r2SCAN+D4 gives tungsten ditelluride in Pnma a formation enthalpy of -0.12 eV atom⁻¹. In the lab, WTe2 (Pmn21) shows a formation enthalpy of -38 kJ/mol (single crystal, 298.15 K, fluorine combustion calorimetry).
r2SCAN predicts that KAg2SbS4 in I-42m has a formation enthalpy of -0.49 eV atom⁻¹.
r2SCANh gives Mg3V2O5 in C2/m a formation enthalpy of -2.80 eV atom⁻¹.
r2SCAN gives sodium stannate in Cmcm a formation enthalpy of -1.76 eV atom⁻¹. When Na2SnO3 (phase not stated) is measured, the formation enthalpy is -276 kcal/mol (298 K).
r2SCAN predicts that Ni6Pd5Ge6 in Cmm2 has a formation enthalpy of -0.38 eV atom⁻¹.
r2SCAN gives SrPt5Ge2 in Immm a formation enthalpy of -0.67 eV atom⁻¹.
HSEsol gives La4Cu2O4(SO4)Se2 in Ccce a formation enthalpy of -2.58 eV atom⁻¹.
r2SCAN predicts that MnRhP in P-62m has a formation enthalpy of -0.74 eV atom⁻¹.
r2SCAN+rVV10 gives Cu2ReCl6 in R-3 a formation enthalpy of -0.80 eV atom⁻¹.
r2SCAN+U gives Ca2Cu6Pt7AuO24 in P-1 a formation enthalpy of -0.96 eV atom⁻¹.
r2SCAN predicts that Bi5NiPd10Te7 in P3m1 has a formation enthalpy of -0.32 eV atom⁻¹.
r2SCAN gives Ba6PbCo2W3O18 in P-3m1 a formation enthalpy of -2.58 eV atom⁻¹.
r2SCAN+D4 predicts that Bi2Sb2Te3 in R-3m has a formation enthalpy of -0.18 eV atom⁻¹.
r2SCAN gives Sc2Sn3Bi in I41/amd a formation enthalpy of -0.44 eV atom⁻¹.
r2SCAN+rVV10 gives NaGaGeSe4 in I-4 a formation enthalpy of -0.70 eV atom⁻¹.
r2SCAN predicts that Ho2Sc3Se6 in C2/m has a formation enthalpy of -2.02 eV atom⁻¹.